Formula  Symmetry  Case  Theory  Remark  Result
Ti<sub>4</sub>AuC<sub>2</sub>As  P-6m2  uniaxial strain ε = +4.5% along [11-20]  SOGGA11  -  DOS near E<sub>F</sub> (about ±0.2 eV) 0.715 states/eV per atom; strain energy E<sub>s</sub> 12.88 meV per atom; uniaxial stress σ (positive in tension) 7.045 GPa
Pt5Au  Cmmm  -  DFT-LDA  -  DOS near E<sub>F</sub> (about ±0.2 eV) 1.423 states/eV per atom
Zr2Cu3AgGe4  C222  on the lattice of Zr2Cu3AgSi4  revTPSS  -  DOS near E<sub>F</sub> (about ±0.2 eV) 0.274 states/eV per atom
Al<sub>3</sub>N<sub>2</sub>Sb  Immm  -  PBEsol+D3  -  DOS near E<sub>F</sub> (about ±0.2 eV) 0.216 states/eV per atom
Rh5Cu2  Immm  +2.4% uniaxial strain along [001]  hybrid DFT (HSE06)  -  DOS near E<sub>F</sub> (about ±0.2 eV) 0.755 states/eV per atom; strain energy E<sub>s</sub> 5.604 meV per atom; uniaxial stress σ (positive in tension) 5.487 GPa
FeHf<sub>2</sub>Si<sub>2</sub>  Immm  -  hybrid DFT (HSE06)  -  DOS near E<sub>F</sub> (about ±0.2 eV) 0.483 states/eV per atom
Ni<sub>2</sub>RhAl<sub>3</sub>  P3m1  -  DFT (r2SCAN)  -  DOS near E<sub>F</sub> (about ±0.2 eV) 0.535 states/eV per atom; G<sub>Hill</sub> 73.27 GPa; Young's modulus E in the Hill approximation 190.4 GPa; elastic modulus C<sub>11</sub> 253.9 GPa; elastic modulus C<sub>12</sub> 118.8 GPa; elastic modulus C<sub>13</sub> 82.40 GPa
Rh<sub>4</sub>PtSi<sub>2</sub>  R-3m  -  AM05  -  DOS near E<sub>F</sub> (about ±0.2 eV) 0.653 states/eV per atom
Co<sub>3</sub>BSn  Pm-3m  -  DFT (PBEsol)  -  DOS near E<sub>F</sub> (about ±0.2 eV) 0.670 states/eV per atom; G<sub>Hill</sub> 98.58 GPa; Young's modulus E in the Hill approximation 257.2 GPa; elastic modulus C<sub>11</sub> 432.0 GPa; elastic modulus C<sub>12</sub> 112.5 GPa; elastic modulus C<sub>44</sub> 70.61 GPa
Pd<sub>3</sub>CuIn<sub>2</sub>  P3m1  -  optB88-vdW  doubtful  DOS near E<sub>F</sub> (about ±0.2 eV) 0.403 states/eV per atom
MoCo<sub>7</sub>  P-6m2  -  DFT (PBEsol)  -  DOS near E<sub>F</sub> (about ±0.2 eV) 0.909 states/eV per atom; spin polarization P close to the Fermi level -30.97 %; G<sub>Hill</sub> 128.5 GPa; Young's modulus E in the Hill approximation 331.1 GPa; elastic modulus C<sub>11</sub> 435.4 GPa; elastic modulus C<sub>12</sub> 186.5 GPa
AgAu4Sn  F-43m  -  rMS-RPBEl  -  DOS near E<sub>F</sub> (about ±0.2 eV) 0.561 states/eV per atom
cubic KPbTa2O6  Fm-3m, cubic  -2% [110] uniaxial strain  DFT (PBEsol)  -  DOS near E<sub>F</sub> (about ±0.2 eV) 0.239 states/eV per atom; strain energy E<sub>s</sub> 3.290 meV per atom; uniaxial stress σ (positive in tension) -3.979 GPa
VAg<sub>3</sub>  I4/mmm  -  hybrid DFT (HSE06)  not the ground state  DOS near E<sub>F</sub> (about ±0.2 eV) 0.320 states/eV per atom; spin polarization P close to the Fermi level 4.21 %; max. atomic spin moment m<sub>s</sub> 3.086 Bohr magnetons
Hf<sub>5</sub>Cr<sub>2</sub>N<sub>3</sub>  R-3m  -  DFT (r2SCAN)  -  DOS near E<sub>F</sub> (about ±0.2 eV) 0.456 states/eV per atom; spin polarization P close to the Fermi level 40.28 %; max. atomic spin moment m<sub>s</sub> 3.132 Bohr magnetons
CaCu<sub>4</sub>In  F-43m  -  WC  -  DOS near E<sub>F</sub> (about ±0.2 eV) 0.466 states/eV per atom